Relaxed structures from a DFT study of interstitial He at the 90° Shockley partial in Si (Fd-3m)

They can include metastable forms and reference structures, such as a clean host or a free molecule. Learned potentials proposed many of the starting structures, and made any amorphous part.

The defect in the dipole's cell (HeSi576), relaxed in r2SCAN:
577
Lattice="18.8433 -18.9121 -0.0004 21.0148 18.9121 -0.0003 0 0 15.3992" pbc="T T T"
Si 23.083 -12.991 0.045
Si 18.672 -12.201 0.041
Si 25.255 -12.157 0.036
Si 11.931 -9.844 0.035
Si 14.17 -9.045 0.001
Si 9.706 -5.784 0.049
Si 26.254 9.06 0.002
Si 28.492 9.866 0.037
Si 15.169 12.169 0.036
Si 21.753 12.212 0.042
Si 17.342 13.002 0.045
Si 21.007 -16.151 0.106
Si 16.557 -15.347 0.097
Si 16.457 -12.987 0.05
Si 7.474 -6.649 0.055
Si 9.695 -3.368 0.069
Si 31.777 -2.887 0.129
Si 5.066 -2.746 0.112
Si 35.362 2.759 0.111
Si 8.647 2.898 0.128
Si 30.741 3.363 0.104
Si 4.34 3.569 0.103
Si 30.724 5.806 0.056
Si 32.953 6.668 0.056
Si 23.968 13 0.051
Si 17.242 15.354 0.104
Si 23.869 15.36 0.097
Si 19.418 16.162 0.106
Si 37.945 -0.392 0.199
Si 2.48 0.404 0.199
Si 4.737 -0.391 0.264
Si 35.688 0.402 0.264
Si 31.335 -0.608 0.534
Si 9.089 0.62 0.534
Si 29.064 -0.623 1.426
Si 11.359 0.629 1.422
Si 15.743 -0.395 1.687
Si 22.413 -0.386 1.75
Si 18.005 0.395 1.749
Si 24.674 0.405 1.69
Si 26.37 -5.924 1.84
Si 26.433 -3.586 1.8
Si 13.148 -3.471 1.823
Si 19.9 -3.54 1.823
Si 28.649 -2.904 1.785
Si 15.449 -2.74 1.816
Si 22.136 -2.735 1.812
Si 18.282 2.745 1.812
Si 24.965 2.75 1.82
Si 11.775 2.911 1.782
Si 27.264 3.48 1.835
Si 13.99 3.596 1.799
Si 20.517 3.551 1.825
Si 14.053 5.935 1.84
Si 15.295 -9.836 1.93
Si 21.947 -9.843 1.916
Si 28.52 -9.797 1.862
Si 17.527 -9.053 1.917
Si 24.143 -9.037 1.905
Si 30.738 -6.788 1.858
Si 17.56 -6.69 1.874
Si 24.165 -6.693 1.863
Si 13.085 -5.852 1.879
Si 19.793 -5.899 1.864
Si 20.629 5.91 1.865
Si 27.338 5.863 1.879
Si 16.258 6.704 1.863
Si 22.862 6.702 1.875
Si 9.686 6.799 1.858
Si 16.281 9.048 1.905
Si 22.897 9.065 1.918
Si 11.904 9.808 1.863
Si 25.129 9.85 1.931
Si 18.477 9.854 1.917
Si 17.696 -16.141 2.029
Si 19.893 -15.348 2.023
Si 13.095 -13.014 1.985
Si 19.787 -12.992 1.972
Si 15.321 -12.207 1.97
Si 21.984 -12.197 1.963
Si 10.814 -9.022 1.96
Si 10.827 -6.617 1.961
Si 32.917 -5.982 1.967
Si 6.317 -5.882 1.985
Si 32.858 -3.65 2.041
Si 6.243 -3.511 2.024
Si 34.988 -2.76 2.039
Si 8.465 -2.647 2.031
Si 31.973 2.652 2.046
Si 5.438 2.77 2.039
Si 34.189 3.525 2.025
Si 7.567 3.661 2.041
Si 7.507 5.993 1.967
Si 29.597 6.634 1.963
Si 29.609 9.039 1.961
Si 18.441 12.208 1.964
Si 25.105 12.22 1.97
Si 20.638 13.004 1.973
Si 20.533 15.36 2.023
Si 22.73 16.153 2.029
Si 1.41 -0.399 2.117
Si 39.016 0.411 2.117
Si 34.623 -0.414 2.213
Si 5.804 0.423 2.213
Si 8.085 -0.309 2.393
Si 32.343 0.314 2.396
Si 12.373 -0.303 3.417
Si 28.049 0.313 3.418
Si 25.753 -0.396 3.588
Si 14.667 0.406 3.587
Si 29.651 -3.75 3.735
Si 16.552 -3.538 3.747
Si 23.203 -3.529 3.741
Si 18.813 -2.75 3.744
Si 25.425 -2.739 3.717
Si 12.024 -2.645 3.739
Si 19.081 -0.399 3.68
Si 21.337 0.409 3.681
Si 14.996 2.749 3.716
Si 28.398 2.654 3.744
Si 21.605 2.76 3.746
Si 17.217 3.54 3.741
Si 10.772 3.758 3.733
Si 18.639 -9.84 3.847
Si 25.226 -9.824 3.835
Si 20.854 -9.047 3.836
Si 27.422 -9.049 3.79
Si 14.198 -6.665 3.808
Si 20.885 -6.689 3.794
Si 27.425 -6.729 3.77
Si 29.645 -6.055 3.772
Si 16.453 -5.9 3.794
Si 23.1 -5.885 3.783
Si 23.865 3.549 3.75
Si 17.323 5.896 3.783
Si 23.97 5.912 3.794
Si 10.779 6.063 3.771
Si 12.998 6.74 3.769
Si 19.537 6.7 3.794
Si 26.225 6.677 3.808
Si 13.002 9.06 3.79
Si 19.57 9.059 3.837
Si 15.198 9.834 3.835
Si 21.785 9.852 3.848
Si 16.56 -15.347 3.947
Si 16.459 -12.987 3.901
Si 23.083 -12.991 3.894
Si 18.673 -12.2 3.892
Si 25.256 -12.157 3.885
Si 11.93 -9.847 3.884
Si 14.169 -9.046 3.85
Si 7.474 -6.652 3.904
Si 9.705 -5.785 3.898
Si 9.695 -3.369 3.919
Si 30.729 3.381 3.92
Si 30.719 5.798 3.897
Si 32.95 6.666 3.903
Si 26.255 9.058 3.851
Si 28.493 9.861 3.884
Si 15.169 12.168 3.886
Si 21.753 12.212 3.892
Si 17.342 13.002 3.895
Si 23.968 13 3.901
Si 23.869 15.36 3.946
Si 21.008 -16.151 3.955
Si 31.777 -2.889 3.979
Si 5.065 -2.746 3.962
Si 37.946 -0.392 4.048
Si 2.481 0.404 4.048
Si 35.364 2.759 3.962
Si 8.646 2.898 3.978
Si 4.341 3.569 3.953
Si 17.242 15.354 3.954
Si 19.418 16.162 3.956
Si 4.738 -0.39 4.114
Si 35.689 0.402 4.114
Si 31.334 -0.612 4.385
Si 9.089 0.62 4.383
Si 29.063 -0.619 5.273
Si 11.359 0.629 5.272
Si 15.743 -0.395 5.537
Si 24.678 0.406 5.538
Si 26.433 -3.586 5.65
Si 28.648 -2.901 5.633
Si 22.415 -0.385 5.599
Si 18.005 0.396 5.599
Si 11.775 2.911 5.632
Si 13.989 3.596 5.649
Si 28.52 -9.798 5.712
Si 30.739 -6.789 5.708
Si 17.56 -6.69 5.723
Si 24.165 -6.693 5.713
Si 13.085 -5.852 5.728
Si 19.793 -5.899 5.714
Si 26.371 -5.924 5.69
Si 13.148 -3.472 5.672
Si 19.901 -3.54 5.673
Si 15.449 -2.74 5.666
Si 22.137 -2.734 5.662
Si 18.283 2.745 5.662
Si 24.972 2.751 5.667
Si 27.275 3.483 5.676
Si 20.518 3.551 5.674
Si 14.052 5.935 5.69
Si 20.629 5.91 5.714
Si 27.338 5.864 5.729
Si 16.258 6.704 5.713
Si 22.863 6.702 5.724
Si 9.686 6.799 5.708
Si 11.904 9.807 5.713
Si 13.093 -13.015 5.833
Si 19.788 -12.992 5.822
Si 15.32 -12.207 5.819
Si 21.985 -12.197 5.813
Si 15.295 -9.836 5.78
Si 21.948 -9.843 5.766
Si 17.527 -9.053 5.767
Si 10.814 -9.023 5.809
Si 24.143 -9.036 5.755
Si 10.827 -6.618 5.811
Si 32.917 -5.983 5.817
Si 6.317 -5.883 5.833
Si 7.507 5.993 5.817
Si 29.597 6.631 5.809
Si 16.281 9.048 5.755
Si 29.61 9.036 5.809
Si 22.897 9.065 5.768
Si 25.129 9.849 5.78
Si 18.477 9.854 5.767
Si 18.441 12.208 5.814
Si 25.105 12.22 5.82
Si 20.638 13.004 5.823
Si 17.699 -16.141 5.878
Si 19.895 -15.347 5.872
Si 32.859 -3.652 5.891
Si 6.243 -3.511 5.873
Si 34.987 -2.759 5.889
Si 8.464 -2.647 5.88
Si 31.961 2.658 5.876
Si 5.438 2.77 5.889
Si 34.183 3.524 5.871
Si 7.567 3.661 5.891
Si 20.533 15.36 5.873
Si 22.73 16.153 5.879
Si 1.411 -0.399 5.967
Si 39.017 0.411 5.966
Si 34.621 -0.411 6.062
Si 5.804 0.423 6.063
Si 8.085 -0.309 6.243
Si 32.34 0.32 6.242
Si 12.373 -0.303 7.267
Si 28.049 0.314 7.268
Si 25.754 -0.395 7.438
Si 14.667 0.406 7.437
Si 19.082 -0.398 7.529
Si 21.338 0.41 7.53
Si 27.422 -9.049 7.639
Si 20.885 -6.688 7.643
Si 27.425 -6.729 7.619
Si 29.644 -6.054 7.621
Si 16.453 -5.9 7.643
Si 23.1 -5.885 7.632
Si 29.651 -3.749 7.583
Si 16.552 -3.537 7.597
Si 23.203 -3.528 7.59
Si 18.814 -2.75 7.593
Si 25.426 -2.738 7.566
Si 12.024 -2.645 7.589
Si 14.995 2.749 7.565
Si 28.399 2.656 7.591
Si 21.607 2.761 7.594
Si 17.217 3.54 7.589
Si 23.869 3.549 7.597
Si 10.773 3.758 7.583
Si 17.323 5.897 7.632
Si 23.97 5.912 7.644
Si 10.779 6.063 7.621
Si 12.998 6.74 7.62
Si 19.537 6.701 7.643
Si 13.002 9.06 7.64
Si 16.459 -12.987 7.749
Si 23.083 -12.991 7.745
Si 18.674 -12.2 7.74
Si 25.256 -12.157 7.735
Si 11.931 -9.846 7.733
Si 18.639 -9.84 7.697
Si 25.226 -9.824 7.685
Si 14.17 -9.046 7.7
Si 20.854 -9.047 7.686
Si 14.198 -6.665 7.658
Si 9.705 -5.784 7.747
Si 30.72 5.799 7.744
Si 26.226 6.677 7.659
Si 19.57 9.059 7.686
Si 26.255 9.059 7.701
Si 15.199 9.835 7.686
Si 21.785 9.852 7.698
Si 28.493 9.863 7.732
Si 15.169 12.168 7.737
Si 21.753 12.212 7.742
Si 17.342 13.002 7.745
Si 21.008 -16.15 7.806
Si 16.561 -15.347 7.794
Si 7.474 -6.651 7.752
Si 9.695 -3.369 7.768
Si 31.777 -2.89 7.827
Si 5.065 -2.746 7.811
Si 35.366 2.759 7.806
Si 8.647 2.898 7.828
Si 30.73 3.382 7.76
Si 4.34 3.569 7.804
Si 32.951 6.666 7.751
Si 23.968 13 7.75
Si 17.243 15.354 7.803
Si 23.869 15.36 7.796
Si 19.418 16.162 7.806
Si 37.947 -0.392 7.897
Si 2.48 0.404 7.898
Si 4.738 -0.39 7.964
Si 35.69 0.402 7.962
Si 31.334 -0.612 8.232
Si 9.089 0.62 8.233
Si 29.063 -0.62 9.122
Si 11.359 0.629 9.121
Si 15.743 -0.395 9.386
Si 22.414 -0.385 9.448
Si 18.005 0.396 9.448
Si 24.677 0.406 9.387
Si 26.37 -5.924 9.54
Si 26.432 -3.586 9.499
Si 13.148 -3.471 9.522
Si 19.901 -3.54 9.522
Si 28.648 -2.901 9.482
Si 15.449 -2.74 9.515
Si 22.137 -2.734 9.511
Si 18.282 2.745 9.51
Si 24.971 2.752 9.515
Si 11.775 2.911 9.482
Si 27.273 3.482 9.524
Si 13.99 3.596 9.499
Si 20.517 3.551 9.521
Si 14.053 5.935 9.54
Si 15.296 -9.836 9.629
Si 21.947 -9.843 9.616
Si 28.52 -9.797 9.562
Si 17.527 -9.052 9.616
Si 24.143 -9.036 9.605
Si 30.738 -6.787 9.558
Si 17.56 -6.689 9.573
Si 24.165 -6.693 9.562
Si 13.086 -5.851 9.578
Si 19.793 -5.899 9.563
Si 20.629 5.91 9.563
Si 27.341 5.864 9.58
Si 16.258 6.704 9.563
Si 22.862 6.702 9.573
Si 9.686 6.799 9.558
Si 16.281 9.047 9.605
Si 22.897 9.065 9.617
Si 11.904 9.809 9.563
Si 25.129 9.85 9.63
Si 18.477 9.854 9.617
Si 17.696 -16.141 9.729
Si 19.893 -15.348 9.722
Si 13.097 -13.014 9.68
Si 19.787 -12.992 9.672
Si 15.322 -12.207 9.667
Si 21.984 -12.197 9.663
Si 10.815 -9.021 9.658
Si 10.828 -6.616 9.66
Si 32.917 -5.981 9.667
Si 6.316 -5.882 9.682
Si 32.858 -3.65 9.74
Si 6.243 -3.51 9.722
Si 34.988 -2.76 9.738
Si 8.465 -2.646 9.73
Si 31.98 2.647 9.699
Si 5.438 2.77 9.739
Si 34.192 3.525 9.717
Si 7.567 3.662 9.741
Si 7.507 5.993 9.667
Si 29.599 6.638 9.653
Si 29.61 9.041 9.656
Si 18.441 12.209 9.664
Si 25.105 12.221 9.669
Si 20.638 13.004 9.673
Si 20.533 15.36 9.723
Si 22.73 16.153 9.729
Si 1.41 -0.399 9.817
Si 39.016 0.411 9.816
Si 34.624 -0.413 9.911
Si 5.804 0.423 9.913
Si 8.085 -0.309 10.093
Si 32.345 0.314 10.088
Si 12.373 -0.303 11.116
Si 28.047 0.313 11.116
Si 25.752 -0.397 11.287
Si 14.667 0.406 11.287
Si 29.651 -3.746 11.433
Si 16.552 -3.536 11.446
Si 23.202 -3.529 11.44
Si 18.814 -2.749 11.443
Si 25.425 -2.74 11.416
Si 12.025 -2.644 11.439
Si 19.081 -0.398 11.379
Si 21.336 0.409 11.379
Si 14.996 2.75 11.415
Si 28.397 2.653 11.437
Si 21.602 2.761 11.441
Si 17.219 3.54 11.44
Si 23.861 3.55 11.442
Si 10.773 3.759 11.433
Si 18.639 -9.84 11.547
Si 25.226 -9.824 11.534
Si 14.172 -9.043 11.55
Si 20.853 -9.047 11.536
Si 27.423 -9.048 11.489
Si 14.2 -6.662 11.507
Si 20.885 -6.689 11.493
Si 27.426 -6.728 11.469
Si 29.645 -6.051 11.471
Si 16.454 -5.899 11.493
Si 23.099 -5.886 11.482
Si 17.323 5.896 11.482
Si 23.969 5.912 11.492
Si 10.779 6.063 11.471
Si 12.998 6.74 11.469
Si 19.538 6.7 11.493
Si 26.223 6.678 11.508
Si 13.002 9.06 11.49
Si 19.571 9.059 11.536
Si 26.255 9.06 11.55
Si 15.198 9.835 11.535
Si 21.785 9.852 11.547
Si 16.556 -15.347 11.645
Si 16.456 -12.988 11.6
Si 23.083 -12.991 11.594
Si 18.671 -12.201 11.591
Si 25.255 -12.157 11.585
Si 11.934 -9.841 11.582
Si 7.474 -6.648 11.601
Si 9.706 -5.783 11.597
Si 9.695 -3.368 11.618
Si 30.761 3.373 11.57
Si 30.731 5.812 11.58
Si 32.957 6.674 11.597
Si 28.492 9.867 11.579
Si 15.169 12.169 11.586
Si 21.753 12.212 11.591
Si 17.342 13.002 11.595
Si 23.968 13 11.6
Si 23.869 15.36 11.646
Si 21.007 -16.151 11.655
Si 31.777 -2.884 11.677
Si 5.066 -2.746 11.661
Si 37.945 -0.392 11.748
Si 2.48 0.404 11.748
Si 35.36 2.758 11.661
Si 8.647 2.898 11.678
Si 4.34 3.569 11.653
Si 17.242 15.354 11.653
Si 19.418 16.162 11.656
Si 4.737 -0.391 11.814
Si 35.688 0.402 11.813
Si 31.334 -0.605 12.083
Si 9.089 0.62 12.083
Si 29.061 -0.616 12.972
Si 11.359 0.629 12.971
Si 15.743 -0.394 13.236
Si 24.67 0.398 13.237
Si 26.433 -3.585 13.349
Si 28.648 -2.899 13.332
Si 22.409 -0.389 13.298
Si 18.006 0.396 13.298
Si 11.775 2.911 13.331
Si 13.99 3.596 13.349
Si 28.52 -9.797 13.412
Si 30.738 -6.787 13.407
Si 17.559 -6.69 13.423
Si 24.165 -6.693 13.412
Si 19.792 -5.9 13.413
Si 26.37 -5.923 13.389
Si 13.087 -5.849 13.428
Si 13.149 -3.469 13.372
Si 19.899 -3.541 13.372
Si 15.45 -2.739 13.365
Si 22.135 -2.737 13.361
Si 18.284 2.745 13.361
Si 24.946 2.743 13.364
Si 27.232 3.464 13.38
Si 20.519 3.551 13.373
Si 14.053 5.935 13.389
Si 20.63 5.91 13.414
Si 27.332 5.868 13.43
Si 16.258 6.704 13.412
Si 22.863 6.701 13.423
Si 9.686 6.799 13.407
Si 11.904 9.809 13.412
Si 13.091 -13.015 13.532
Si 19.786 -12.992 13.522
Si 15.318 -12.208 13.519
Si 21.984 -12.197 13.513
Si 15.295 -9.836 13.479
Si 21.947 -9.843 13.466
Si 17.526 -9.053 13.467
Si 10.82 -9.015 13.509
Si 24.143 -9.037 13.454
Si 10.83 -6.613 13.51
Si 32.917 -5.981 13.516
Si 6.317 -5.883 13.533
He 29.574 4.209 13.499
Si 7.507 5.993 13.516
Si 29.602 6.671 13.505
Si 16.281 9.048 13.455
Si 22.898 9.065 13.467
Si 29.611 9.061 13.508
Si 25.129 9.849 13.48
Si 18.477 9.854 13.466
Si 18.441 12.208 13.513
Si 25.106 12.22 13.519
Si 20.638 13.004 13.523
Si 17.695 -16.141 13.578
Si 19.892 -15.348 13.572
Si 32.857 -3.649 13.59
Si 6.244 -3.511 13.573
Si 34.987 -2.759 13.588
Si 8.465 -2.647 13.58
Si 31.963 2.657 13.579
Si 5.438 2.77 13.589
Si 34.182 3.523 13.573
Si 7.566 3.662 13.59
Si 20.533 15.36 13.572
Si 22.73 16.153 13.579
Si 1.409 -0.399 13.667
Si 39.016 0.411 13.666
Si 34.621 -0.413 13.762
Si 5.804 0.423 13.762
Si 8.085 -0.309 13.942
Si 32.343 0.321 13.942
Si 12.373 -0.303 14.966
Si 28.04 0.301 14.973
Si 25.747 -0.4 15.139
Si 14.667 0.406 15.137
Si 19.081 -0.399 15.23
Si 21.336 0.409 15.23
Si 27.422 -9.049 15.339
Si 20.884 -6.69 15.343
Si 27.425 -6.729 15.319
Si 29.644 -6.052 15.32
Si 16.453 -5.9 15.343
Si 23.099 -5.887 15.332
Si 29.651 -3.747 15.283
Si 16.552 -3.537 15.297
Si 23.201 -3.531 15.29
Si 18.813 -2.75 15.294
Si 25.423 -2.742 15.267
Si 12.024 -2.644 15.289
Si 28.376 2.636 15.312
Si 14.996 2.75 15.265
Si 21.603 2.76 15.296
Si 17.218 3.54 15.29
Si 23.862 3.549 15.301
Si 10.773 3.759 15.282
Si 17.323 5.896 15.332
Si 23.968 5.912 15.344
Si 10.779 6.063 15.32
Si 12.998 6.74 15.319
Si 19.538 6.7 15.343
Si 13.002 9.06 15.339
Si 18.639 -9.841 15.397
Si 25.226 -9.824 15.384
Si 20.853 -9.048 15.386
Si 14.199 -6.664 15.358
Si 26.222 6.68 15.359
Si 19.571 9.059 15.386
Si 15.198 9.835 15.385
Si 21.785 9.852 15.397
